Computed values

compound	system	theory	remark	result
SiO2 (amorphous, dried, strained and exposed Si, free OH: 1.4/nm²)	C atom (bonded to H, N and C, and to Si of the surface) of intact adsorbed pyrrole, coverage 0.69 per nm²	HSE06 ΔSCF on r2SCAN+rVV10 geometries	not checked against measurements; one small patch, and a learned potential made the glass; the surface is metastable, as it has a lower form	core-level C 1s binding-energy shift (relative to C bonded to H, N and C in gaseous pyrrole) 1.34 eV
Ru(0001), with a quarter layer of O in hcp hollows (2×2)	C atom (bonded to 3 H and C) of intact adsorbed Pt(MeCp)Me3, coverage 0.99 per nm²	RPBE ΔSCF on r2SCAN+rVV10 geometries	not checked against measurements; partly dissociated, with a bond stretched by over 18%	core-level C 1s binding-energy shift (relative to C bonded to 3 H and C in gaseous Pt(MeCp)Me3, after adding the adsorbate-free surface's work function) -0.74 eV
bare Ir(111) slab	C atom (in CHO; bonded to H and O, and to Ir of the surface) of reacted HCHO (split into CHO (on Ir) and H (on Ir)), coverage 0.98 per nm²	r2SCAN ΔSCF on r2SCAN+rVV10 geometries	not checked against measurements; other products may be lower	C 1s core-level shift (CLS) referenced to C coordinated by 2 H and O in gas-phase HCHO, aligned to the vacuum level by adding the adsorbate-free surface's work function -3.89 eV; initial-state part of the C 1s shift (relative to C bonded to 2 H and O in gaseous HCHO, after adding the adsorbate-free surface's work function) 1.08 eV; final-state (screening) part of the C 1s shift (relative to C bonded to 2 H and O in gaseous HCHO, after adding the adsorbate-free surface's work function) -4.97 eV
hydroxylated α-Al2O3(0001), with 15.3 bridging OH per nm²	C atom (bonded to 3 H and C; one of 4 alike) of intact adsorbed Hf(OEt)4, coverage 0.73 per nm²	HSE06 ΔSCF on r2SCAN+rVV10 geometries	not checked against measurements	core-level C 1s binding-energy shift (relative to C bonded to 3 H and C in gaseous Hf(OEt)4) -0.83 eV
β-Si3N4(0001) with 6.0 NH2 and 6.0 NH per nm²	C atom (in C4H14HfN3; bonded to 3 H and N; one of 4 alike) of the adsorbed product of the step N-Hf(NMe2)3* + NH3 → N-Hf(NH2)(NMe2)2* + HNMe2 (earlier: Hf(NMe2)4 binds at N-H and loses NMe2 as HNMe2), coverage 0.67 per nm²	PBEsol ΔSCF on r2SCAN+rVV10 geometries	not checked against measurements; the product may have lower forms	C 1s ΔBE (ref.: C bound to 3 H and 1 N in gaseous Hf[N(CH3)2]4) -1.76 eV
(-111)-oriented monoclinic HfO2 after surface hydroxylation (2.3 × 10¹⁴ terminal and 2.3 × 10¹⁴ bridging OH groups/cm²)	C atom (bonded to 3 H and C; one of 4 alike) of intact adsorbed Hf(NEtMe)4, coverage 0.76 per nm²	PBEsol ΔSCF on r2SCAN+rVV10 geometries	not checked against measurements	C 1s XPS chemical shift with respect to C bonded to 3 H and one C in gaseous tetrakis(ethylmethylamido)hafnium -0.51 eV
bare, unpassivated (110) RuAl	C atom (bonded to O and 2 C, and to Ru of the surface) of intact adsorbed acetone, coverage 1.00 per nm²	PBEsol ΔSCF on r2SCAN+rVV10 geometries	not checked against measurements	core-level C 1s binding-energy shift (relative to C bonded to O and 2 C in gaseous acetone, after adding the adsorbate-free surface's work function) -3.37 eV
bare CoSi2(111), ending in a Si-Co-Si trilayer	C atom (in C2CoNO3; bonded to O and Co; one of 2 alike) of reacted Co(CO)3(NO) (split into C2CoNO3 (on Co and Si) and CO (on Co)), coverage 0.91 per nm²	PBEsol ΔSCF on r2SCAN+rVV10 geometries	not checked against measurements; other products may be lower	C 1s CLS with the bare substrate's work function added, vs. gaseous Co(CO)3(NO) (C site bonded to O and Co) -2.25 eV
bare Mo(110)	C atom (bonded to 2 C and N, and to Mo of the surface) of intact adsorbed aniline, coverage 0.89 per nm²	RPBE ΔSCF on r2SCAN+rVV10 geometries	not checked against measurements	core-level C 1s binding-energy shift (relative to C bonded to N and 2 C in gaseous aniline, after adding the adsorbate-free surface's work function) -0.95 eV
SiO2 on a 4H-SiC(11-20) substrate	added C atom (bonded to 1 C at 1.47 Å and 3 Si at 1.70 to 2.06 Å; 6.5 Å into the 4H-SiC from the interface) at interstitial C (charge -2; 6.5 Å into the 4H-SiC from the interface) in a stack	r2SCAN ΔSCF on HSE06 geometries	atoms' shifts narrowly missed their lab check; one small model of the interface	C 1s core-level shift (CLS) referenced to the average binding energy inside the 4H-SiC with the defect absent -2.65 eV
Si(100)-(2×1), with one H on each dimer atom	C atom (in C3H9HfO3; bonded to 3 H and O; one of 3 alike) of the adsorbed product of the step Si-H* + Hf(OMe)4 → Si-Hf(OMe)3* + MeOH, coverage 0.85 per nm²	HSE06 ΔSCF on r2SCAN+rVV10 geometries	not checked against measurements; the product may have lower forms	Eb(C 1s) − Eb(1s of C bonded to 3 H and O in gaseous Hf(OMe)4) -0.40 eV
clean m-ZrO2(-111)	C atom (bonded to 3 H and N; C-N 1.45 Å; one of 7 alike) of intact adsorbed Hf(NMe2)4, coverage 0.75 per nm²	r2SCAN ΔSCF on r2SCAN+rVV10 geometries	not checked against measurements	C 1s ΔBE (ref.: C bound to 3 H and 1 N in gaseous Hf[N(CH3)2]4) -0.50 eV; initial-state contribution to the C 1s core-level shift relative to C bonded to 3 H and N in gas-phase Hf(NMe2)4 0.44 eV; final-state contribution to the C 1s binding energy shift relative to C bonded to 3 H and N in gas-phase Hf(NMe2)4 -0.94 eV
bare, unpassivated (100) TiN	C atom (in C2H6N; bonded to 3 H and N; one of 2 alike) of reacted Sn(NMe2)4 (split into C6H18N3Sn (on Ti) and C2H6N (on Ti)), coverage 0.86 per nm²	RPBE ΔSCF on r2SCAN+rVV10 geometries	not checked against measurements; other products may be lower	work-function-corrected C 1s binding energy shift (adsorbate-free surface Φ added) from C bonded to 3 H and N in tetrakis(dimethylamido)tin(IV) vapour -2.38 eV
clean c-TaN(100) with a distorted structure	C atom (bonded to 3 H and C; one of 2 alike) of intact adsorbed acetylacetone (enol), coverage 0.65 per nm²	RPBE ΔSCF on r2SCAN+rVV10 geometries	not checked against measurements; the thin slab distorts; the surface is metastable, as it has a lower form; the slab is probably too thin, so it may be 0.4 eV off; at best metastable, as a reacted form is lower	core-level C 1s binding-energy shift (relative to C bonded to 3 H and C in gaseous Hacac, 1.49 Å from its heavy neighbour, after adding the adsorbate-free surface's work function) -2.63 eV